We ran GGA-PBEsol on NiSi2 (Fm-3m) and found that its density of states within about 0.2 eV of the Fermi level is 0.305 states/eV per atom and its mean Fermi velocity is 6.801 10⁵ m/s. When monoclinic cobalt monogermanide(100) surface (5.7 Å thick layer) is calculated with LDA, the density of states within about 0.2 eV of the Fermi level is 0.841 states/eV per atom. When Ag2CoSn(110) surface (F-43m, #216) (4.5 Å thick layer) is calculated with GGA-PBEsol, the density of states within about 0.2 eV of the Fermi level is 1.080 states/eV per atom, the spin polarisation near the Fermi level is -45.25 % and the largest spin moment on one atom is 1.091 μB. When copper monoxide(101) surface (P42/mmc, #131) (7.7 Å thick layer) is calculated with RPBE, the density of states within about 0.2 eV of the Fermi level is 0.698 states/eV per atom. We ran GGA-PBEsol on Zr2Au(101) surface (I4/mmm, #139) (9.4 Å thick layer) and found that its density of states within about 0.2 eV of the Fermi level is 0.855 states/eV per atom. When a sheet of VSe2 (P-3m1) (1 layer) is calculated with LDA, the density of states within about 0.2 eV of the Fermi level is 0.863 states/eV per atom, the largest spin moment on one atom is 0.000 μB and the spin polarisation near the Fermi level is -12.21 %. We ran LDA on Al3Zn(111) surface (Pm-3m, #221) (9.3 Å thick layer) (remark: doubtful) and found that its density of states within about 0.2 eV of the Fermi level is 0.395 states/eV per atom. We ran GGA-PBEsol on the (001) surface of Ni3Ga4 (C2/m) (4.6 Å film) and found that its density of states within about 0.2 eV of the Fermi level is 0.565 states/eV per atom. We ran GGA-PBEsol on Al2MnCu(110) surface (P4/mmm, #123) (7.9 Å thick layer) and found that its density of states within about 0.2 eV of the Fermi level is 0.587 states/eV per atom, its spin polarisation near the Fermi level is -4.85 % and its largest spin moment on one atom is 2.835 μB. When Si4C(11-20) surface (R3m, #160) (5.2 Å thick layer) is calculated with GGA-PBEsol, the density of states within about 0.2 eV of the Fermi level is 0.157 states/eV per atom. When the (11-20) surface of Al2CS (R-3m) (8.0 Å film) is calculated with GGA-PBE (remark: doubtful), the density of states within about 0.2 eV of the Fermi level is 0.069 states/eV per atom. When the (10-10) surface of LiAg (R-3m) (4.2 Å film) is calculated with GGA-PBEsol, the density of states within about 0.2 eV of the Fermi level is 0.403 states/eV per atom. We ran RPBE on corundum-type dititanium trioxide (remark: doubtful) and found that its density of states within about 0.2 eV of the Fermi level is 0.454 states/eV per atom. We ran GGA-PBE on the (10-10) surface of ZrTi2N3 (P-3m1) (10.6 Å film) and found that its density of states within about 0.2 eV of the Fermi level is 0.491 states/eV per atom. We ran r²SCAN on Th2Ag (I4/mcm, #140) and found that its density of states within about 0.2 eV of the Fermi level is 1.178 states/eV per atom. When TiGeSi(110) surface (F222, #22) (6.4 Å thick layer) is calculated with GGA-PBEsol, the density of states within about 0.2 eV of the Fermi level is 0.477 states/eV per atom. When the (111) surface of awaruite (Ni3Fe) (4.0 Å thick layer) is calculated with PW91, the density of states within about 0.2 eV of the Fermi level is 1.076 states/eV per atom and the largest spin moment on one atom is 2.850 μB. When a freestanding sheet of vulcanite cupric telluride (thickness of 2 layers) is calculated with r²SCAN, the density of states within about 0.2 eV of the Fermi level is 0.354 states/eV per atom. When titanium(IV) carbide(10-10) surface (P63/mmc, #194) (6.2 Å thick layer) is calculated with GGA-PBEsol, the density of states within about 0.2 eV of the Fermi level is 0.162 states/eV per atom. When In2B (Pnnm) is calculated with RPBE+D3, the density of states within about 0.2 eV of the Fermi level is 0.325 states/eV per atom. When TiNbRu2(110) surface (P4/mmm, #123) (4.3 Å thick layer) is calculated with PW91 (remark: doubtful), the density of states within about 0.2 eV of the Fermi level is 0.847 states/eV per atom. When the (101) surface of YB2C2 (P4/mbm) (5.8 Å film) is calculated with r²SCAN, the density of states within about 0.2 eV of the Fermi level is 0.303 states/eV per atom. We ran GGA-PBEsol on the (111) surface of Cu (Fm-3m) (12.3 Å film) and found that its density of states within about 0.2 eV of the Fermi level is 0.315 states/eV per atom. We ran GGA-PBEsol on Na2CdSi(110) surface (F-43m, #216) (7.4 Å thick layer) (remark: doubtful) and found that its density of states within about 0.2 eV of the Fermi level is 0.275 states/eV per atom. We ran vdW-DF-cx on Sn3S2 (P21/m, #11) (remark: doubtful: the k-mesh, or the interpolation on it, may be too coarse) and found that its density of states within about 0.2 eV of the Fermi level is 0.196 states/eV per atom. When the (010) surface of TaIrSi2 (Pmn21) (11.2 Å film) is calculated with GGA-PBEsol, the density of states within about 0.2 eV of the Fermi level is 0.629 states/eV per atom. When the (11-20) surface of Cu2TeSe (P-6m2) (8.1 Å film) is calculated with GGA-PBEsol, the density of states within about 0.2 eV of the Fermi level is 0.731 states/eV per atom. When AgAl(11-20) surface (R-3m, #166) (7.4 Å thick layer) is calculated with GGA-PBEsol, the density of states within about 0.2 eV of the Fermi level is 0.320 states/eV per atom. When a (001) film of MnS (about 12 Å thick) is calculated with RPBE (remark: not the ground state), the density of states within about 0.2 eV of the Fermi level is 0.583 states/eV per atom, the spin polarisation near the Fermi level is -19.20 % and the largest spin moment on one atom is 3.940 μB. We ran GGA-PBEsol on the (100) surface of NbCrC (P4/nmm) (6.2 Å film) and found that its density of states within about 0.2 eV of the Fermi level is 0.701 states/eV per atom, its spin polarisation near the Fermi level is 1.25 % and its largest spin moment on one atom is 0.900 μB. When Ta2TiC3(001) surface (Immm, #71) (18.7 Å thick layer) is calculated with r²SCAN, the density of states within about 0.2 eV of the Fermi level is 0.302 states/eV per atom. When SrAl4(100) surface (I4/mmm, #139) (6.6 Å thick layer) is calculated with GGA-PBEsol, the density of states within about 0.2 eV of the Fermi level is 0.572 states/eV per atom.